Simulation summary

According to r²SCAN, K$_{4}$RuO$_{5}$ in C2, #5 has a mean local plus induced spin moment per Ru atom of 1.97 μ_B. At the r²SCAN level, Li$_{2}$Y$_{2}$NpS$_{6}$ in C2/m, #12 shows a magnetic moment per atom of 0.00 Bohr magnetons per atom. At the r²SCAN level, MnCo3 in Immm (remark: metallic, and in good metals electrons carry most of the heat) shows a K/μ of 1.65, a P-wave velocity V$_{P}$ of 6.26 km s⁻¹, a S-wave velocity V$_{S}$ of 3.63 km s⁻¹, a Debye velocity of 4.02 km s⁻¹, a Debye temperature T$_{D}$ of 530 K and a minimum phonon thermal conductivity of 1.5 W/m-K. At the r²SCAN level, ZrFe$_{3}$B$_{2}$ in P6/mmm, #191 shows a slope of ln(magnetic moment) vs. ln(volume) of 2.92 and a hydrostatic bulk modulus of 182 GPa.